Calculated properties

PaNi2Rb3O6 (space group C2/m)
functional: r2SCAN+U
⟨q_Bader⟩(Rb): 0.82 e
⟨q_Bader⟩(Ni): 1.28 e
⟨q_Bader⟩(Pa): 2.86 e
⟨q_Bader⟩(O): -1.31 e

AmSrLiTeO6 (space group Pc)
functional: r2SCAN meta-GGA
⟨q_Bader⟩(Li): 0.91 e
⟨q_Bader⟩(Sr): 1.63 e
⟨q_Bader⟩(Am): 2.13 e
⟨q_Bader⟩(Te): 3.38 e
⟨q_Bader⟩(O): -1.34 e

MoMn2Ba3O9 (space group P-3m1)
functional: r2SCAN+U
⟨q_Bader⟩(Ba): 1.59 e
⟨q_Bader⟩(Mn): 1.79 e
⟨q_Bader⟩(Mo): 2.85 e
⟨q_Bader⟩(O): -1.24 e

ZrMnSrN3 (space group P21/m)
functional: r2SCAN meta-GGA
⟨q_Bader⟩(Sr): 1.49 e
⟨q_Bader⟩(Mn): 1.26 e
⟨q_Bader⟩(Zr): 2.30 e
⟨q_Bader⟩(N): -1.68 e

Sb4AsTe7 (space group P-3m1)
functional: r2SCAN+rVV10
⟨q_Bader⟩(Sb): 0.55 e
⟨q_Bader⟩(As): 0.09 e
⟨q_Bader⟩(Te): -0.33 e

FrSbF6 (space group R-3)
functional: r2SCAN meta-GGA
⟨q_Bader⟩(Fr): 0.98 e
⟨q_Bader⟩(Sb): 3.40 e
⟨q_Bader⟩(F): -0.73 e

PtAgAu (space group C2/m)
functional: r2SCAN meta-GGA
⟨q_Bader⟩(Pt): -0.20 e
⟨q_Bader⟩(Ag): 0.28 e
⟨q_Bader⟩(Au): -0.08 e

Ba2CuP2O8 (space group C2/m)
functional: r2SCAN+U
⟨q_Bader⟩(Ba): 1.68 e
⟨q_Bader⟩(Cu): 1.26 e
⟨q_Bader⟩(P): 3.85 e
⟨q_Bader⟩(O): -1.54 e

Au2Eu (space group Imma)
functional: r2SCAN meta-GGA
⟨q_Bader⟩(Eu): 1.43 e
⟨q_Bader⟩(Au): -0.71 e

AgPd5Y2 (space group Pbam)
functional: r2SCAN meta-GGA
⟨q_Bader⟩(Y): 1.72 e
⟨q_Bader⟩(Pd): -0.63 e
⟨q_Bader⟩(Ag): -0.28 e

Tl4Ce3YS8 (space group R-3m)
functional: r2SCAN+rVV10
⟨q_Bader⟩(Tl): 0.60 e
⟨q_Bader⟩(Ce): 1.86 e
⟨q_Bader⟩(Y): 2.02 e
⟨q_Bader⟩(S): -1.25 e

Zn3FeTi4 (space group P4/mmm)
functional: r2SCAN meta-GGA
⟨q_Bader⟩(Ti): 1.15 e
⟨q_Bader⟩(Fe): -1.36 e
⟨q_Bader⟩(Zn): -1.08 e

Ca2Sr5Ba4 (space group C2/m)
functional: r2SCAN meta-GGA
⟨q_Bader⟩(Ba): 0.25 e
⟨q_Bader⟩(Sr): 0.10 e
⟨q_Bader⟩(Ca): -0.75 e

PuKFr2Br6 (space group Fm-3m)
functional: r2SCAN+U
⟨q_Bader⟩(Fr): 0.90 e
⟨q_Bader⟩(K): 0.83 e
⟨q_Bader⟩(Pu): 1.94 e
⟨q_Bader⟩(Br): -0.76 e

Sc2Ir2Ga3 (space group C2/m)
functional: r2SCAN meta-GGA
⟨q_Bader⟩(Sc): 1.63 e
⟨q_Bader⟩(Ir): -1.79 e
⟨q_Bader⟩(Ga): 0.11 e

Bi4AuRh3Sr2 (space group P-4m2)
functional: r2SCAN+rVV10
⟨q_Bader⟩(Sr): 1.43 e
⟨q_Bader⟩(Rh): -0.76 e
⟨q_Bader⟩(Au): -0.75 e
⟨q_Bader⟩(Bi): 0.05 e

RhTiZrHf (space group Imm2)
functional: r2SCAN meta-GGA
⟨q_Bader⟩(Hf): 0.86 e
⟨q_Bader⟩(Zr): 0.64 e
⟨q_Bader⟩(Ti): 0.63 e
⟨q_Bader⟩(Rh): -2.13 e

NiNb3C (space group Cmcm)
functional: r2SCAN meta-GGA
⟨q_Bader⟩(Nb): 1.11 e
⟨q_Bader⟩(Ni): -1.39 e
⟨q_Bader⟩(C): -1.95 e

BiHf2 (space group I4/mmm)
functional: r2SCAN meta-GGA
⟨q_Bader⟩(Hf): 0.57 e
⟨q_Bader⟩(Bi): -1.14 e

Y2CeCs3Te6 (space group C2/m)
functional: r2SCAN+rVV10
⟨q_Bader⟩(Cs): 0.76 e
⟨q_Bader⟩(Ce): 1.72 e
⟨q_Bader⟩(Y): 1.89 e
⟨q_Bader⟩(Te): -1.29 e

FrCeZnSe3 (space group Cmcm)
functional: r2SCAN+rVV10
⟨q_Bader⟩(Fr): 0.82 e
⟨q_Bader⟩(Ce): 1.80 e
⟨q_Bader⟩(Zn): 0.72 e
⟨q_Bader⟩(Se): -1.11 e

ZrHfSi4 (space group Amm2)
functional: r2SCAN meta-GGA
⟨q_Bader⟩(Hf): 1.45 e
⟨q_Bader⟩(Zr): 1.42 e
⟨q_Bader⟩(Si): -0.72 e

Nb3SiTe6 (space group Pnma)
functional: r2SCAN+rVV10
⟨q_Bader⟩(Nb): 1.13 e
⟨q_Bader⟩(Si): -0.04 e
⟨q_Bader⟩(Te): -0.56 e

Ru2AlP (space group Cmcm)
functional: r2SCAN meta-GGA
⟨q_Bader⟩(Ru): -0.87 e
⟨q_Bader⟩(Al): 1.98 e
⟨q_Bader⟩(P): -0.23 e

Ru3PtGa4 (space group Pmmm)
functional: r2SCAN meta-GGA
⟨q_Bader⟩(Ru): -0.56 e
⟨q_Bader⟩(Pt): -0.92 e
⟨q_Bader⟩(Ga): 0.65 e

RhAg6F12 (space group R-3)
functional: r2SCAN meta-GGA
⟨q_Bader⟩(Ag): 1.03 e
⟨q_Bader⟩(Rh): 1.81 e
⟨q_Bader⟩(F): -0.67 e

TiYGe (space group I4/mmm)
functional: r2SCAN meta-GGA
⟨q_Bader⟩(Y): 1.52 e
⟨q_Bader⟩(Ti): 0.72 e
⟨q_Bader⟩(Ge): -2.24 e

KSr2PuO6 (space group P21/c)
functional: r2SCAN+U
⟨q_Bader⟩(K): 0.84 e
⟨q_Bader⟩(Sr): 1.64 e
⟨q_Bader⟩(Pu): 2.72 e
⟨q_Bader⟩(O): -1.14 e

Fe5O7 (space group Cm)
functional: r2SCAN+U
⟨q_Bader⟩(Fe): 1.81 e
⟨q_Bader⟩(O): -1.29 e

Zn4Au2La3 (space group C2/m)
functional: r2SCAN meta-GGA
⟨q_Bader⟩(La): 1.47 e
⟨q_Bader⟩(Au): -1.37 e
⟨q_Bader⟩(Zn): -0.42 e

Ac2KI7 (space group Cmmm)
functional: r2SCAN+rVV10
⟨q_Bader⟩(K): 0.93 e
⟨q_Bader⟩(Ac): 2.05 e
⟨q_Bader⟩(I): -0.72 e

CrRh3Zn2 (space group Cmmm)
functional: r2SCAN meta-GGA
⟨q_Bader⟩(Cr): 1.02 e
⟨q_Bader⟩(Rh): -0.62 e
⟨q_Bader⟩(Zn): 0.42 e